zircon-type ScVO4, gap: G0W0, wavelength: 589, thickness: 500 by r2SCAN meta-GGA → calculated Kane energy at the minimum direct band gap 0.00 eV